{"formula": "Cs2SrSnGeSe4", "sg": "Cm", "xc": "PBEsol+D3(BJ)", "remark": "doubtful", "hole conductivity effective mass (directional harmonic mean) [mₑ]": 0.523}
{"formula": "TiWN2", "sg": "P3m1", "xc": "vdW-DF3-opt2", "DOS near E_F (about ±0.2 eV) [states/eV per atom]": 0.635}
{"formula": "MgSc3Ni8", "sg": "Cm", "case": "Pd incorporated on the Ni sublattice (site 1 of 4), 1 in 24", "xc": "DFT-r2SCAN", "energy of substitution [eV]": -0.35}
{"formula": "Ti2CoPdGe2", "sg": "Amm2", "case": "Cu incorporated on the Co sublattice (next to 4 Ge, 2 Pd and 6 Ti), 1 in 6", "xc": "DFT-r2SCAN", "energy of substitution [eV]": 0.11}
{"formula": "Si5Ge3C2", "sg": "Cm", "xc": "DFT-PBEsol", "formation energy per atom [eV per atom]": 0.23}
{"formula": "Ba2AuCu", "sg": "Amm2", "case": "(010) face, 4.5 Å film", "xc": "DFT-PBEsol", "E_surf [J/m²]": 0.54}
{"formula": "InSb5Se4Te5", "sg": "Cm", "case": "sheet, 1 layer", "xc": "TASK", "remark": "doubtful", "IP [eV]": 4.90}
{"formula": "La2Ni4GeP3", "sg": "Cmm2", "case": "Sb incorporated on the P sublattice (site 3 of 3), 1 in 9", "xc": "r²SCAN+SOC", "DOS near E_F (about ±0.4 eV) [states/eV per atom]": 0.464}
{"formula": "CrAlF6", "sg": "R-3", "case": "(11-20) face, 5.0 Å film", "xc": "DFT-PBEsol", "E_surf [J/m²]": 0.91}
{"formula": "GaAl3Sb4", "sg": "Pmm2", "case": "Te substituting for Sb (next to 3 Al and 1 Ga), 1 in 16", "xc": "DFT-HSE06", "remark": "doubtful: the k-mesh, or the interpolation on it, may be too coarse", "calculated width of the largest electronic gap close to E_F [eV]": 1.332}
{"formula": "Ti3Nb2Al2C3", "sg": "R-3m", "case": "neutral Ti-on-Al antisite, 40-atom cell", "xc": "DFT-r2SCAN", "average outward displacement of the defect's nearest neighbors [Å]": 0.012, "max. displacement of host atoms [Å]": 0.039}
{"formula": "Li5CrCl8", "sg": "Cmmm", "case": "neutral Cl monovacancy (next to 5 Li), 28-atom cell", "xc": "DFT-HSE06", "calculated width of the largest electronic gap close to E_F [eV]": 2.901, "calculated highest occupied to lowest unoccupied eigenvalue gap [eV]": 0.000, "total spin magnetic moment of the cell [μ_B]": 7, "maximum site-projected spin moment [μ_B]": 3.367}